{"formula": "VSiC2", "sg": "R3m", "case": "on the lattice of MoSiC2", "xc": "r2SCAN", "density of states within about 0.2 eV of the Fermi level [states/eV per atom]": 0.544, "mean Fermi velocity [10⁵ m/s]": 2.346, "Drude plasma energy (mean over directions) [eV]": 3.001, "Drude plasma energy (in the basal plane) [eV]": 2.946, "Drude plasma energy (along c) [eV]": 3.110, "resistivity times mean free path, ρλ (mean over directions) [10⁻¹⁶ Ω m²]": 15.30}
{"formula": "W2MoSi", "sg": "Ama2", "case": "on the lattice of V2MoSi", "xc": "r2SCAN+SOC", "density of states within about 0.2 eV of the Fermi level [states/eV per atom]": 0.377}
{"formula": "MnNi2Ga", "sg": "P4/mmm", "case": "on the lattice of MnIr2Ga", "xc": "r2SCAN", "density of states within about 0.2 eV of the Fermi level [states/eV per atom]": 0.647, "mean Fermi velocity [10⁵ m/s]": 3.462, "spin polarisation near the Fermi level [%]": -48.10, "largest spin moment on one atom [μB]": 4.034, "lab value": "unstrained MnNi2Ga (tetragonal martensite): ordered moment 2.83 μB (for Mn, extrapolated to 0 K by fit, polarised neutron scattering)"}
{"formula": "Cu2Zn4AlSi", "sg": "P-6m2", "case": "on the lattice of Pt2Zn4AlSi", "xc": "r2SCAN+SOC", "density of states within about 0.2 eV of the Fermi level [states/eV per atom]": 0.285}
{"formula": "Ba4PN", "sg": "P2/m", "xc": "PBEsol", "density of states within about 0.2 eV of the Fermi level [states/eV per atom]": 0.700, "shear modulus (Hill average) [GPa]": 5.33, "Young's modulus (Hill average) [GPa]": 14.36, "Drude plasma energy (mean over directions) [eV]": 1.726, "resistivity times mean free path, ρλ (mean over directions) [10⁻¹⁶ Ω m²]": 44.97, "Poisson's ratio (Hill average)": 0.347}
{"formula": "YNi2In", "sg": "R-3m", "xc": "PBEsol", "density of states within about 0.2 eV of the Fermi level [states/eV per atom]": 0.630, "mean Fermi velocity [10⁵ m/s]": 4.770, "shear modulus (Hill average) [GPa]": 36.93, "Young's modulus (Hill average) [GPa]": 95.62, "elastic constant C11 [GPa]": 182.7, "elastic constant C12 [GPa]": 96.18}
{"formula": "CrB-type calcium monosilicide", "sg": "Cmcm", "case": "-3% uniaxial strain along [100]", "xc": "TPSS", "density of states within about 0.2 eV of the Fermi level [states/eV per atom]": 0.468, "mean Fermi velocity [10⁵ m/s]": 4.041, "energy relative to the unstrained cell [meV/atom]": 5.927, "uniaxial stress, positive in tension [GPa]": -2.551}
{"formula": "Al3Zr (zirconium trialuminide)", "sg": "P4/mmm", "case": "on the lattice of Mg3Zr", "xc": "PBEsol", "density of states within about 0.2 eV of the Fermi level [states/eV per atom]": 0.802, "mean Fermi velocity [10⁵ m/s]": 4.186}
{"formula": "Gd3Te2Se", "sg": "P-3m1", "xc": "LDA (VWN)", "remark": "not the ground state", "density of states within about 0.2 eV of the Fermi level [states/eV per atom]": 1.812, "spin polarisation near the Fermi level [%]": -74.08, "largest spin moment on one atom [μB]": 6.759}
{"formula": "Pt2ZnGa2", "sg": "P-3m1", "xc": "optB88-vdW", "density of states within about 0.2 eV of the Fermi level [states/eV per atom]": 0.293}
{"formula": "HfZn", "sg": "P4/mmm", "case": "on the lattice of TiZn", "xc": "OFR2", "density of states within about 0.2 eV of the Fermi level [states/eV per atom]": 0.688, "mean Fermi velocity [10⁵ m/s]": 5.155}
{"formula": "Sr2AgGa", "sg": "P4/mmm", "xc": "LDA", "remark": "doubtful", "density of states within about 0.2 eV of the Fermi level [states/eV per atom]": 0.658, "mean Fermi velocity [10⁵ m/s]": 4.138}
{"formula": "Ta2PtAg3", "sg": "R-3m", "xc": "HSEsol", "density of states within about 0.2 eV of the Fermi level [states/eV per atom]": 0.854}
{"formula": "MgZrAu2", "sg": "P6_3/mmc", "xc": "vdW-DF", "density of states within about 0.2 eV of the Fermi level [states/eV per atom]": 0.462}
{"formula": "Ag5InO4", "sg": "P2/m", "xc": "r2SCAN", "density of states within about 0.2 eV of the Fermi level [states/eV per atom]": 0.371}
{"formula": "WAl3", "sg": "Pm-3m", "case": "on the lattice of TiAl3", "xc": "LDA", "density of states within about 0.2 eV of the Fermi level [states/eV per atom]": 0.792, "mean Fermi velocity [10⁵ m/s]": 4.030}
{"formula": "MnCo5Pt2", "sg": "I4/mmm", "xc": "PBEsol", "density of states within about 0.2 eV of the Fermi level [states/eV per atom]": 1.262, "spin polarisation near the Fermi level [%]": -23.62, "largest spin moment on one atom [μB]": 2.794}
{"formula": "CaNiZn4", "sg": "P-6m2", "case": "on the lattice of CaNiCu4", "xc": "LDA", "density of states within about 0.2 eV of the Fermi level [states/eV per atom]": 0.480}
{"formula": "MgScCuZn", "sg": "F-43m", "xc": "r2SCAN", "density of states within about 0.2 eV of the Fermi level [states/eV per atom]": 0.503, "mean Fermi velocity [10⁵ m/s]": 5.675, "Drude plasma energy (mean over directions) [eV]": 5.393, "resistivity times mean free path, ρλ (mean over directions) [10⁻¹⁶ Ω m²]": 11.03}
{"formula": "Ni2CuZn", "sg": "C2/m", "case": "on the lattice of Ir2CuZn", "xc": "AM05", "density of states within about 0.2 eV of the Fermi level [states/eV per atom]": 0.884, "mean Fermi velocity [10⁵ m/s]": 3.369, "largest spin moment on one atom [μB]": 0.000}
{"formula": "ZnNiSb", "sg": "F-43m", "xc": "r2SCAN", "density of states within about 0.2 eV of the Fermi level [states/eV per atom]": 0.361, "mean Fermi velocity [10⁵ m/s]": 8.860, "Drude plasma energy (mean over directions) [eV]": 6.778, "resistivity times mean free path, ρλ (mean over directions) [10⁻¹⁶ Ω m²]": 9.855}
{"formula": "ScHfAl", "sg": "P4/nmm", "case": "on the lattice of ScHfSn", "xc": "HSE06", "density of states within about 0.2 eV of the Fermi level [states/eV per atom]": 0.688}
{"formula": "SnGeN2", "sg": "I-42d", "xc": "TPSS", "density of states within about 0.2 eV of the Fermi level [states/eV per atom]": 0.063}
{"formula": "TiTa2Ru3", "sg": "P4/mmm", "xc": "PBEsol", "density of states within about 0.2 eV of the Fermi level [states/eV per atom]": 0.884, "shear modulus (Hill average) [GPa]": 90.44, "Young's modulus (Hill average) [GPa]": 243.1, "elastic constant C11 [GPa]": 403.5, "elastic constant C12 [GPa]": 168.0, "elastic constant C13 [GPa]": 210.9}